Simulation summary

Calculations on tetragonal SrTiPt (space group P4/nmm, No. 129) (at the lattice parameters of SrHfPt) with HSE12s yield a calculated band gap of 0.00 eV.

Calculations on OsAlCl6 (space group R-3m) (on the lattice of OsTlCl6) with HSE12 yield a calculated band gap of 0.69 eV.

With r2SCAN-L, we obtain for orthorhombic Cu2GeS2Te (space group Imm2, No. 44) (+1% [010] uniaxial strain) a calculated band gap of 0.24 eV.

Calculations on triclinic SbBr3 (antimony tribromide) (space group P-1, No. 2) with GW (G0W0 from HSE06) yield a calculated band gap of 3.46 eV.

With DFT-HSE06, we obtain for cubic Ba2AlBiO6 (space group Fm-3m, No. 225) a calculated band gap of 1.38 eV.

Calculations on NiCu3In2 (space group P-3m1) (+2.4% biaxial strain in the (10-10) plane, other dimensions held) with BLYP yield a calculated band gap of 0.00 eV.

Calculations on trigonal MgZn5Te6 (space group P3m1, No. 156) (+1.6% biaxial strain parallel to (10-10)) with evGW0@PBEsol yield a calculated band gap of 2.22 eV.

Calculations on rhombohedral Pb2CdSnSe4 (space group R-3m, No. 166) with DFT (LDA) yield a calculated band gap of 0.17 eV.

With revTPSS, we obtain for orthorhombic WMo2 (space group Fmmm, No. 69) (at the lattice parameters of NbMo2) a calculated band gap of 0.00 eV.

Calculations on orthorhombic ScAlSi (space group Cmcm, No. 63) with DFT-PBEsol yield a calculated band gap of 0.00 eV.

With DFT-HSE06, we obtain for tetragonal Ag5Y (space group P4/mmm, No. 123) (at the lattice parameters of Mg5Y) a calculated band gap of 0.00 eV.

With PBEsol+DMFT, we obtain for cubic MnPd2Pb (space group Fm-3m, No. 225) a calculated band gap of 0.00 eV.

Calculations on tetragonal ZrVW (space group P4/nmm, No. 129) with DFT-HSE06 yield a calculated band gap of 0.00 eV.

As measured, MoC (phase not stated) has a band gap of 0 eV (a metal, no gap). With DFT-HSE06, we obtain for γ-molybdenum monocarbide (space group P-6m2, No. 187) a calculated band gap of 0.00 eV.

With HSE12s, we obtain for hexagonal WHf3Se8 (space group P-6m2, No. 187) (at the lattice parameters of WHf3S8) a calculated band gap of 0.00 eV.

Calculations on orthorhombic NbW2Mo9 (space group Immm, No. 71) (-1.5% biaxial strain parallel to (010)) with DFT-HSE06 yield a calculated band gap of 0.00 eV.

With DFT-HSE06, we obtain for VAu3Cu2 (space group P4/mmm) (remark: not the ground state; doubtful) a calculated band gap of 0.00 eV.

In the lab, unstrained GeS (Pnma) shows a band gap of 1.6 eV. With r2SCANh, we obtain for alpha-germanium monosulfide ([001] axis strained by +1.6%, remaining dimensions unchanged) a calculated band gap of 1.86 eV.

With optB86b-vdW, we obtain for fergusonite LuNbO4 (space group C2/c) a calculated band gap of 3.64 eV.

In experiments on unstrained AlSb (zincblende, F-43m), the band gap is 1.6 eV (0 K). With DFT-r2SCAN, we obtain for cubic AlSb (aluminum antimonide) (space group F-43m, No. 216) (+0.8% biaxial strain parallel to (110)) a calculated band gap of 1.43 eV.

Calculations on monoclinic Cs2LaBiTe4 (space group P2/m, No. 10) with DFT-PBEsol yield a calculated band gap of 1.44 eV.

Experimentally, unstrained TeO2 (α, P41212) has an optical gap of 3.75 eV. With DFT-r2SCAN, we obtain for orthorhombic TeO2 (tellurium dioxide) (space group Fdd2, No. 43) (+2% biaxial strain parallel to (001)) a calculated band gap of 3.35 eV.

Calculations on orthorhombic ordered In0.5Ga0.5P0.5As0.5 (space group Pmm2, No. 25) with DFT-HSE06 yield a calculated band gap of 1.11 eV.

Calculations on cubic W3Cr (space group Pm-3n, No. 223) with DFT-r2SCAN yield a calculated band gap of 0.00 eV.

Calculations on Sn3C3Si2 (space group P3m1) with SCAN+rVV10 yield a calculated band gap of 0.00 eV.

Calculations on orthorhombic CsAuCdTe2 (space group Cmme, No. 67) with r2SCANh yield a calculated band gap of 2.64 eV.

Calculations on In2Te (space group Cmcm) with HISS+SOC yield a calculated band gap of 0.00 eV.

With DFT-HSE06, we obtain for orthorhombic MgGeAs2 (magnesium germanium arsenide) (space group Pna2_1, No. 33) a calculated band gap of 1.59 eV.

Measurements on InN (P63mc) find a band gap of 0.7 eV (wurtzite, 298 K, approximate). Calculations on w-indium nitride with DFT-HSE06 yield a calculated band gap of 0.71 eV.

Calculations on monoclinic Ni4Ag (space group C2/m, No. 12) with PBEsol+SOC yield a calculated band gap of 0.00 eV.

When unstrained ZnS (zincblende, F-43m) is measured, the band gap is 3.7 eV (300 K). With DD-r2SCANH, we obtain for trigonal ZnS (zinc sulfide) (space group P3m1, No. 156) (-0.5% biaxial strain parallel to (10-10)) a calculated band gap of 3.93 eV.

Calculations on rhombohedral NiRhF6 (space group R-3, No. 148) (-1.2% biaxial strain parallel to (0001)) with sX-LDA yield a calculated band gap of 2.72 eV.